{"formula": "Ge5Sb3", "sg": "Pm-3m", "xc": "HSE06", "electronic DOS in a window of about ±0.4 eV centered on the Fermi energy [states/eV per atom]": 0.479, "maximum zone-centre phonon frequency ω_max of the modelled cell [cm⁻¹]": 144.2}
{"formula": "YAgS2", "sg": "P-3m1", "xc": "LDA", "lowest Γ-point phonon frequency excluding acoustic modes (imaginary reported as negative) [cm⁻¹]": 40.36}
{"formula": "MgAg4Zn2Ga", "sg": "P4/mmm", "case": "in the MgPd4Zn2Ga lattice", "xc": "r2SCAN", "nearest-neighbor distance averaged over all atoms [Å]": 2.669, "average Ag-site bond length (12 nearest neighbors) [Å]": 2.749}
{"formula": "PtNiGe2Si2", "sg": "R-3m", "xc": "HSE06", "electronic DOS in a window of about ±0.2 eV centered on the Fermi energy [states/eV per atom]": 0.264}
{"formula": "In2Au2Pd", "sg": "P-3m1", "xc": "PBEsol", "remark": "without LO-TO splitting", "ω_max(Γ) [cm⁻¹]": 157}
{"formula": "Rb5CuO2Te", "sg": "P4/mmm", "xc": "HISS", "calculated lowest direct band-gap energy E_dir [eV]": 2.703, "G_VRH [GPa]": 9.46, "E_VRH [GPa]": 24.91, "elastic stiffness constant C11 [GPa]": 40.84, "elastic stiffness constant C12 [GPa]": 9.64, "elastic stiffness constant C13 [GPa]": 15.55}
{"formula": "NaLiSeO4", "sg": "I-4", "xc": "SevenNet-l3i5 (machine-learned potential)", "G_VRH [GPa]": 11.17, "E_VRH [GPa]": 29.93, "elastic stiffness constant C11 [GPa]": 47.76, "elastic stiffness constant C12 [GPa]": 24.10, "elastic stiffness constant C13 [GPa]": 25.55, "elastic stiffness constant C33 [GPa]": 35.93}
{"formula": "ordered Ba0.8Sr0.2Te", "sg": "R-3m", "case": "+3.6% [0001] uniaxial strain, lateral dimensions fixed", "xc": "r2SCAN", "lowest Γ-point phonon frequency excluding acoustic modes (imaginary reported as negative) [cm⁻¹]": 32.23}